DFT results

Formula	Symmetry	Method	Bulk modulus B [GPa]
tetragonal GaGe2Sb	I-42d, No. 122	r2SCAN+rVV10	60